Calculated properties

| compound | space group | case | method | remark | result |
|---|---|---|---|---|---|
| V_C near the polar-face nitrided SiO2–4H-SiC interface | - | 3.2 Å into the 4H-SiC from interface 2, the C face, (000-1), of 4H-SiC against nitrided SiO2, at a site bonded to 4 Si | DFT-HSE06 | one site in one model; includes a wider rearrangement of the stack; the carrier is trapped on other atoms nearby; involves a charge that breaks a bond of the interface's own; this method missed its lab check | thermodynamic charge-state transition energy (+1/0) measured from the valence band top of 4H-SiC 1.26 eV; E_CBM − ε(+1/0) in 4H-SiC 1.87 eV; (+1/0) charge transition level above the VBM of amorphous SiO2 3.57 eV; CTL (+1/0) depth below the a-SiO2 CBM 3.90 eV; thermodynamic charge-state transition energy (0/-1) measured from the valence band top of 4H-SiC 2.48 eV; E_CBM − ε(0/-1) in 4H-SiC 0.66 eV |
| ZrHfO4 | #2 | potassium at the hafnium position, atomically ordered alloy | DD-RSH-CAM | - | nearest-neighbour K–O distance, charge state +1 2.33 Å; magnitude of the K displacement from its lattice site for defect charge +1 0.68 Å; nearest-neighbour K–O distance, charge state 0 2.31 Å; magnitude of the K displacement from its lattice site for defect charge 0 0.23 Å; nearest-neighbour K–O distance, charge state -1 2.31 Å; magnitude of the K displacement from its lattice site for defect charge -1 0.20 Å |
| β-Si3N4 | - | hydrogen interstitial next to oxygen at the nitrogen position, on N bonded to 3 Si at 1.73 Å on average, magnetization 0 μB per cell at charge +2 and 1 μB per cell at charge +1 | DD-r2SCAN | one charge is never the lowest (negative U); the pair isn't bound at some charges; such values missed their lab check | vertical PL energy, conduction band electron captured by the defect at q = +2 0.71 eV; optical ionization energy (vertical) for electron detrapping from charge +1 4.56 eV; vertical optical emission energy, defect to valence band, charge +1 before capture 2.39 eV; vertical optical ionization energy, hole to the valence band, initial charge state +2 6.24 eV |
| gaseous Ni(NH2NH)(NO) | - | - | ωB97X-D3(BJ) | spin-contaminated | dipole moment 3.52 D |
| reaction Al(CH3)* → Al* + CH3* on Al-terminated Al3Ta(110) precovered with 9.3 C per nm² | - | 1.4 nm² surface supercell | optB88-vdW//rev-vdW-DF2 | the same calculation in rev-vdW-DF2 missed its lab check on clean surfaces' barriers; the surface itself rearranges; the layer rearranges into a lower form than its reference; the layer has a lower arrangement that the search missed; counts from the reactant's rearranged layer; the top may be too high, as its layer is in a higher form than the reactant's; the search may have missed a lower arrangement of the layer; may include a further rebuilding of the surface | forward activation barrier from the adsorbed reactant 0.10 eV |
| the aqueous cleavage of the In-O bond of In(OH)2(H2O)-OIn(OH)2(H2O) (a cluster model of In2O3) by HO2⁻ (keeping its O-O bond) | - | 3 further explicit waters, etchant at 1 mol/L, a path on which the metal first binds the new group | LC-ωPBE-D3(BJ)/SMD//B3LYP-D4 | this method missed its lab check; in ωB97M-V/SMD it lies below a neighboring minimum, so is no barrier from that side; includes the metal's uptake of water; the metal may hold too few waters; forms with a further bridge, which can be much lower, were left out | relative Gibbs energy of TS2 (hydrogen transfer, 25 °C, separated reactants as zero) -66.0 kJ/mol |
| alpha-cristobalite SiO2 (101) surface carrying 4.9 × 10¹⁴ single silanols/cm² | - | band of the bend of OH bonded to Si (mixed with the Si-O stretch of OH bonded to Si; motion of the slab's own bonds; one mode per cell) at the reacting site before the step O-SiMe3* + SiH2(NEt2)2 → O-SiH2(NEt2)* + SiMe3(NEt2) (earlier: SiMe3(NMe2) binds at O-H and loses NMe2 as HNMe2), 1.6 nm² supercell | r2SCAN+rVV10 | not checked against measurements | out-of-plane IR intensity per cell 1.2 km/mol |
| Ni3Si | #221 | one P atom captured by the Si monovacancy, P coordination: 12 Ni, incl. E_f(V_Si) vs. elemental Si, P source: P2 gas | RPBE on rescaled r2SCAN geometries | not checked against measurements | solution energy without ZPE correction 0.03 eV; dissolution energy with r2SCAN zero-point correction 0.05 eV |
| amorphous 1:3:2 indium-gallium-zinc oxide | - | O atom (bonded to 2 Ga and 1 Zn; 3.69 Å from the defect) at an O vacancy (charge +2; the missing O was bonded to 1 In, 2 Ga and 1 Zn; nearest metals In at 2.0 Å, Ga at 2.3 Å, Zn at 2.4 Å, Ga at 2.4 Å and In at 2.7 Å) | DFT-r2SCAN | such values missed their lab check; a learned potential made the glass; includes a lasting rearrangement of the glass | ¹⁷O QCC (C_Q) -4.70 MHz; quadrupole asymmetry parameter η 0.56 |
| a-InGaZnO4 surface, OH coverage 6.9 nm⁻² | - | reaction O-H* + Ta(NMe2)5 → O-Ta(NMe2)4* + HNMe2 (first ligand exchange), surface cell area 1.16 nm² | r2SCAN+rVV10 | one patch of a glass that a learned potential made; other bonds change too | ΔZPE of reaction (separated reactants → separated products) 0.03 eV |
| TaN | #187 | rhodium diffusion by exchange with a vacancy, substitutional on the Ta site, paired with V_Ta | DFT-r2SCAN | this method missed its lab check | Ea for diffusion at constant cv 2.48 eV |
| MgO | - | lithium at the magnesium position, charge 0, spin 1/2, about C4v symmetry, nucleus: O with 5 Mg at 2.06 to 2.09 Å and 1 Li at 2.15 Å, 3.0 Å from the atom with the most spin, mean of 4 alike | DFT-HSE06 | HSE06, which gave the structure, may spread the hole too far | isotropic part of the ¹⁷O hyperfine tensor -3.20 MHz; anisotropic part b of the ¹⁷O hyperfine interaction (A∥ = a_iso + 2b) -7.01 MHz; ¹⁷O quadrupolar coupling constant CQ -0.84 MHz; η 0.26; N↑ − N↓ in the atom's Voronoi cell 0.041 electrons; s contribution to the site's PAW-sphere spin magnetisation 0.001 electrons |
| homogeneous gas-phase protolytic reaction between Al(C2H5)2(NH2) and NH3 producing Al(C2H5)(NH2)2 and C2H6 | - | - | ωB97M-V//ωB97X-D3(BJ) | - | Eckart tunneling correction factor for the highest transition state at 100 °C 4.9; Eckart tunneling correction factor for the highest transition state at 200 °C 2.6; Eckart tunneling correction factor for the highest transition state at 300 °C 1.9; Eckart tunneling correction factor for the highest transition state at 400 °C 1.6 |
| decomposition of adsorbed RuCl4 to adsorbed RuCl3 and adsorbed Cl on aluminum-terminated RuAl(100) with 14.9 preadsorbed aluminum atoms per square nanometer | - | 1.07 nm² surface supercell | harmonic transition-state theory on rev-vdW-DF2 | this method missed its lab check on clean surfaces' barriers; an adsorbed state may be short-lived; the saddle has no imaginary mode on a rigid slab; the layer is metastable; the saddle is mainly another motion than the bond's breaking; may be too fast, as any rise to the separated fragments isn't counted | log10 of the forward rate constant in s⁻¹ at 200 °C 11.6; log10 of the forward rate constant in s⁻¹ at 300 °C 11.8; log10 of the forward rate constant in s⁻¹ at 400 °C 11.9 |
| bare InP(110) | - | O atom (bonded to P and In of the surface) of reacted RuO4 (split into O3Ru (on In and P) and O (on In and P)), coverage 0.68 per nm² | r2SCAN ΔSCF on r2SCAN+rVV10 geometries | not checked against measurements; other products may be lower | O 1s XPS chemical shift referenced to the O atom bonded to Ru in the free RuO4 molecule -3.07 eV; ΔBE_initial(O 1s) vs. O bonded to Ru in RuO4(g) -1.94 eV; O 1s core-level shift minus its initial-state part, relative to O bonded to Ru in gas-phase RuO4 -1.13 eV |
| 4H-SiC | P63mc | Mg on Si's site next to interstitial F, 4H polytype, charge -1, C1 but nearly Cs symmetry | PBEsol at r2SCAN's lattice | the structure changed as it relaxed; further local modes may be missing | length of the defect's F-C bond 1.434 Å; length of the defect's Mg-F bond 1.789 Å |
| reaction Rh(C2H4)2(acac)* → Rh(C2H4)2* + acac* on Rh(211) precovered with 5.6 Al per nm² | - | 1.78 nm² cell, acac: acetylacetonate | harmonic transition-state theory on rev-vdW-DF2 | this method missed its lab check on clean surfaces' barriers; may be too fast, as any rise to the separated fragments isn't counted | log10 of the reactive sticking coefficient at 300 °C 0.0 |
| antimony-doped Si3Ge (P-4m2) containing 1.9×10²⁰ cm⁻³ of substitutional Sb_Si (0.521% of that sublattice) | - | ordered (non-random) alloy, ordered array of neutral dopants, site adjacent to 2 Si and 2 Ge atoms, undoped-host r2SCAN cell, site point group C2v, SOC off | DFT-r2SCAN | not checked against measurements; another form is close in energy, and other methods may prefer it | height of the conduction valley at 0.33 of the Γ-to-Z distance above the conduction band minimum in the pristine host 0.189 eV; shift on doping of the conduction valley located 0.33 of the way from Γ to Z relative to the conduction band minimum 0.001 eV |
| amorphous GaZnO_x (Ga/Zn = 5/1) | - | Ga atom (bonded to 5 O; to 4 O without the defect; 2.29 Å from the defect) (the higher in coupling of 2 such) at interstitial H (charge -1; as a hydroxyl; nearest metals Ga at 2.3 Å, Ga at 2.3 Å, Zn at 3.0 Å, Ga at 3.0 Å and Ga at 3.1 Å) | HSE06 on r2SCAN geometries | such values missed their lab check; a learned potential made the glass; the structure isn't a minimum in HSE06; metals trap two of the electrons | ⁷¹Ga NMR quadrupolar coupling parameter C_Q 19.4 MHz |
| bare a-Al2O3 | - | one impact of a neutral 25 eV Ar atom, along the surface normal, aimed 0.1 Å off the outermost atom (O), line of flight 0.10 Å from O at the top and 1.49 Å from Al 0.5 Å down from the top, substrate at 0 K, depths positive below the host's highest atom, negative above | r2SCAN molecular dynamics | the total energy wasn't well conserved; one trajectory, not a mean; a learned potential made the glass | projectile's kinetic energy 62.6 fs into the simulation 0.40 eV; projectile's kinetic energy 103.8 fs into the simulation 0.24 eV; projectile's kinetic energy 146.3 fs into the simulation 0.40 eV; projectile's kinetic energy 186.8 fs into the simulation 0.53 eV; projectile's kinetic energy 261.4 fs into the simulation 0.63 eV; projectile's kinetic energy 297.4 fs into the simulation 0.66 eV |
| polar orthorhombic (Pca21) Hf0.5Zr0.5O2 with Zn on 3.12% of the cation sites and compensating vacancies on 1.56% of the O sites | - | (111) film at -2% biaxial strain, one quasi-random Zr16Hf15ZnO63 cell, uniform polarization reversal with oxygen crossing the cation planes, through Pbcm | HSE06 on r2SCAN+rVV10 geometries | - | computed energy gap (at the transition state) 4.96 eV |
| hexagonal MoTe2 | - | lithium at the molybdenum position | DFT-HSE06 | a charge may not be stable | q_min (lowest stable charge state) -3 e |
| hydroxylated monoclinic ZrO2(-111), with 4.5 bridging OH per nm² | - | reaction O-H* + O-Zr(NEt2)3* → (O)2Zr(NEt2)2* + HNEt2 (later ligand exchange; following O-H* + Zr(NEt2)4 → O-Zr(NEt2)3* + HNEt2; the grafted Zr is bonded to two O of the surface), 1.33 nm² surface cell | HSE06-D3(BJ)//r2SCAN+rVV10 | r2SCAN+rVV10 missed its lab check on barriers; other bonds change too; the path ends above the lowest product, and the step's own rise may be far lower | overall ΔE‡ including the desorption step (greatest rise from any state to any that follows it) 1.29 eV |
| wet-etch reaction in which liquid water breaks the Si-Si bond of silicon modeled as a SiH(SiH3)2-SiH3 cluster | - | no further explicit waters, etchant at 1 mol/L, direct path with no adduct | ωB97M-V/SMD//B3LYP-D4 | this method missed its lab check; the change with temperature is unreliable | Gibbs free energy barrier at 80 °C (largest rise from the reactants or any preceding minimum) 185.4 kJ/mol; lg(k/s⁻¹) per bond from Eyring theory in pure H2O at 80 °C -14.6; Gibbs free energy barrier at 160 °C (largest rise from the reactants or any preceding minimum) 192.6 kJ/mol; lg(k/s⁻¹) per bond from Eyring theory in pure H2O at 160 °C -10.3 |
| Si substituting for Zr in amorphous Ni50Zr50 | - | sample mean, one value per site | RPBE on r2SCAN geometries | not checked against measurements; a learned potential made the glass; only 2 sites gave a value | E_sub with μ_Si and μ_Zr set to the bulk elements -0.69 eV |
| GaSb | #216 | H_i at the 90° Sb-core Shockley partial, Burgers vector 1/6⟨112⟩, line along ⟨110⟩, glide plane (111), core structure: glide set, with the double-period reconstruction, one defect per 17.3 Å of line | DFT-r2SCAN | - | shortest bond length of H at the dislocation core in the -1 charge state 1.73 Å; q_Löwdin(H) at the dislocation core, defect charge q = -1 -0.10 e; lowest-energy site to core center distance (q = -1) 2.2 Å; excess Voronoi volume of its most stable site in the clean dislocation core, for charge state -1 3.0 % |
| gaseous SiH3(iPr) | - | name: isopropylsilane | binary-encounter-Bethe (BEB) theory on G0W0 levels//ωB97X-D3(BJ) | not checked against measurements | total electron-impact ionization cross section at 100 eV 12.8 Å²; total electron-impact ionization cross section at 200 eV 9.85 Å²; total electron-impact ionization cross section at 500 eV 5.62 Å²; total electron-impact ionization cross section at 1000 eV 3.37 Å² |
| amorphous HfO2 on amorphous InGa3Zn2O8 | - | In atom (bonded to 7 O at 2.14 to 2.50 Å; 3.0 Å from the defect's centre; 1.7 Å into the amorphous InGa3Zn2O8 from the interface) at a Ga vacancy with added 3 H (charge 0; 2.5 Å into the amorphous InGa3Zn2O8 from the interface) in a stack | PBEsol ΔSCF on HSE06 geometries | atoms' shifts narrowly missed their lab check; one small model of the interface | In 3d binding energy shift with respect to the same atom without the defect 0.09 eV; contribution of initial-state effects to the indium 3d XPS shift compared with the same atom without the defect 0.05 eV; final-state term of ΔEB(In 3d) relative to the same atom in the defect-free model 0.04 eV |
| CH2CH2OH on Mo(110) with 8.9 preadsorbed Cl atoms per nm² | - | 1.12 nm² surface supercell | rev-vdW-DF2 | this method missed its lab check on clean surfaces; the layer rearranges into a higher form than its reference, and a lower one may exist | E_form (ref. CH4(g), H2O(g), H2(g)) 2.61 eV; ΔΔE_ads vs. clean surface (positive = weaker binding) 1.72 eV |
| a-Ga2O3 | - | Ga atom (bonded to 5 O at 1.87 to 2.08 Å), defect-free, melt-quenched sample 8 | r2SCAN with semicore states | such values missed their lab check; a learned potential made the glass | ⁷¹Ga NMR quadrupolar coupling parameter C_Q 32.5 MHz |
| gaseous AlMe3(C2H4) | - | name: (ethylene)trimethylaluminium | binary-encounter-Bethe (BEB) theory on G0W0 levels//ωB97X-D3(BJ) | not checked against measurements | electron ionization (EI) cross-section peak energy 68 eV |
| (2×1)-reconstructed Si0.5Ge0.5(100) surface with each dimer atom capped by a single H | - | band of the C-H stretch of CH2 bonded to C and N (mixed with the symmetric C-H stretch of CH3 bonded to N; the lower in wavenumber of 2 such; 3 modes per cell) at the reacting site after the step Si-H* + Hf(NEtMe)4 → Si-Hf(NEtMe)3* + HNEtMe, 1.2 nm² supercell | DFT-PBEsol | one random arrangement of the alloy; the product may have lower forms | mean internuclear distance r of the bonds taking part in the stretch 1.113 Å |